According to r2SCAN+U, HfV2O6 (C2/m) has an energy above the hull (EAH) of 57 meV per atom, a ρ of 5.10 g/cc and a heat of formation with spin-orbit effects included of -2.885 eV per atom.